Computed values

| Compound | Space group | Functional | Remark | Highest zone-center phonon frequency [cm-1] |
|---|---|---|---|---|
| BaAu3Si | R3m | PET-MAD-S 1.6 (machine-learned potential) | without LO-TO splitting | 298 |